[HISS] alpha-Al2O3 [R-3c], oxygen-site vacancy adjacent to a germanium substitutional on aluminum, net spin 1 μB at charge -2 and 0 μB at charge -3 (remark: the same atoms are lower as another defect; this method missed its lab check): transition level above valence band (-2/-3) = 7.75 eV, transition level below conduction band (-2/-3) = 1.70 eV